Calculated properties

PBEsol predicts that VMo3Ga2C2 (P3m1) has a volume of 12.6 Å³/atom.

r²SCAN gives Al2Zr6P (#189) a volume of 20.5 Å³/atom.